[r2SCAN] HfPtZn2 in Cmcm: number of 5d electrons per hafnium atom in filled states = 3.3, barycentre of the filled part of the Hf 5d band referenced to the Fermi energy = -2.51 eV, number of 5d electrons per platinum atom in filled states = 9.1, barycentre of the filled part of the Pt 5d band referenced to the Fermi energy = -3.87 eV, number of 3d electrons per zinc atom in filled states = 9.9, barycentre of the filled part of the Zn 3d band referenced to the Fermi energy = -7.46 eV
[r2SCAN+rVV10] C5H6AgN3O3 in P1: number of 4d electrons per silver atom in filled states = 9.9, centroid of the occupied Ag 4d PDOS (E_VBM = 0) = -1.84 eV, number of 2p electrons per carbon atom in filled states = 2.8, centroid of the occupied C 2p PDOS (E_VBM = 0) = -5.62 eV, number of 2p electrons per oxygen atom in filled states = 4.5, centroid of the occupied O 2p PDOS (E_VBM = 0) = -4.11 eV
[r2SCAN+U] CrAcO4 in I41/amd: number of 2p electrons per oxygen atom in filled states = 4.7, centroid of the occupied O 2p PDOS (E_VBM = 0) = -3.91 eV
[r2SCAN] tetragonal Ni12P5: number of 3d electrons per nickel atom in filled states = 8.9, barycentre of the filled part of the Ni 3d band referenced to the Fermi energy = -2.51 eV, number of 3p electrons per phosphorus atom in filled states = 3.8, barycentre of the filled part of the P 3p band referenced to the Fermi energy = -6.11 eV
[r2SCAN] OsCa3O6 in P21/c: number of 5d electrons per osmium atom in filled states = 5.0, centroid of the occupied Os 5d PDOS (E_VBM = 0) = -5.30 eV, number of 2p electrons per oxygen atom in filled states = 5.1, centroid of the occupied O 2p PDOS (E_VBM = 0) = -3.39 eV
[r2SCAN] HgNaFr2F6 in Fm-3m: number of 5d electrons per mercury atom in filled states = 9.6, barycentre of the filled part of the Hg 5d band referenced to the Fermi energy = -5.03 eV, number of 2p electrons per fluorine atom in filled states = 5.7, barycentre of the filled part of the F 2p band referenced to the Fermi energy = -2.11 eV
[r2SCAN] Ir2BaGe2 in Fddd: number of 5p electrons per barium atom in filled states = 6.0, barycentre of the filled part of the Ba 5p band referenced to the Fermi energy = -13.78 eV, number of 5d electrons per iridium atom in filled states = 8.2, barycentre of the filled part of the Ir 5d band referenced to the Fermi energy = -3.39 eV, number of 4s electrons per germanium atom in filled states = 1.5, barycentre of the filled part of the Ge 4s band referenced to the Fermi energy = -9.61 eV
[r2SCAN+rVV10] C6H11Cl2N3O10 in P-1: number of 2p electrons per nitrogen atom in filled states = 3.6, centroid of the occupied N 2p PDOS (E_VBM = 0) = -6.40 eV, number of 3p electrons per chlorine atom in filled states = 1.4, centroid of the occupied Cl 3p PDOS (E_VBM = 0) = -7.15 eV
[r2SCAN] cuprous oxide (Cu2O) in I41/amd: number of 3d electrons per copper atom in filled states = 9.6, centroid of the occupied Cu 3d PDOS (E_VBM = 0) = -2.21 eV, number of 2p electrons per oxygen atom in filled states = 5.2, centroid of the occupied O 2p PDOS (E_VBM = 0) = -5.41 eV
[r2SCAN] Ir3RhSr2Sb4 in P-4m2: number of 5p electrons per antimony atom in filled states = 3.5, barycentre of the filled part of the Sb 5p band referenced to the Fermi energy = -4.07 eV
[r2SCAN+rVV10] Cs2HgSb4S8 in P-1: number of 5p electrons per cesium atom in filled states = 6.0, centroid of the occupied Cs 5p PDOS (E_VBM = 0) = -7.66 eV, number of 5d electrons per mercury atom in filled states = 9.9, centroid of the occupied Hg 5d PDOS (E_VBM = 0) = -6.18 eV, number of 5s electrons per antimony atom in filled states = 1.8, centroid of the occupied Sb 5s PDOS (E_VBM = 0) = -8.25 eV
[r2SCAN+rVV10] C17H12Cl5N4Re in P-1: number of 5d electrons per rhenium atom in filled states = 4.8, centroid of the occupied Re 5d PDOS (E_VBM = 0) = -3.89 eV, number of 2p electrons per carbon atom in filled states = 2.7, centroid of the occupied C 2p PDOS (E_VBM = 0) = -5.49 eV, number of 2p electrons per nitrogen atom in filled states = 3.4, centroid of the occupied N 2p PDOS (E_VBM = 0) = -5.56 eV
[r2SCAN] CuGe13Si17P in Pm: number of 3d electrons per copper atom in filled states = 9.6, barycentre of the filled part of the Cu 3d band referenced to the Fermi energy = -3.87 eV, number of 4s electrons per germanium atom in filled states = 1.3, barycentre of the filled part of the Ge 4s band referenced to the Fermi energy = -9.70 eV, number of 4p electrons per germanium atom in filled states = 2.7, barycentre of the filled part of the Ge 4p band referenced to the Fermi energy = -4.10 eV
[r2SCAN+rVV10] Y6CuTe5 in C2/m: number of 4d electrons per yttrium atom in filled states = 2.2, barycentre of the filled part of the Y 4d band referenced to the Fermi energy = -2.73 eV, number of 3d electrons per copper atom in filled states = 9.6, barycentre of the filled part of the Cu 3d band referenced to the Fermi energy = -3.44 eV, number of 5s electrons per tellurium atom in filled states = 1.6, barycentre of the filled part of the Te 5s band referenced to the Fermi energy = -12.53 eV
[r2SCAN] Sn2ScCa in Amm2: number of 3d electrons per scandium atom in filled states = 1.8, barycentre of the filled part of the Sc 3d band referenced to the Fermi energy = -1.34 eV, number of 5s electrons per tin atom in filled states = 1.5, barycentre of the filled part of the Sn 5s band referenced to the Fermi energy = -7.54 eV, number of 5p electrons per tin atom in filled states = 3.3, barycentre of the filled part of the Sn 5p band referenced to the Fermi energy = -2.39 eV
[r2SCAN] Al5Ag3Ca2 in Ibam: number of 4d electrons per silver atom in filled states = 9.7, barycentre of the filled part of the Ag 4d band referenced to the Fermi energy = -5.63 eV, number of 3p electrons per aluminum atom in filled states = 2.6, barycentre of the filled part of the Al 3p band referenced to the Fermi energy = -2.75 eV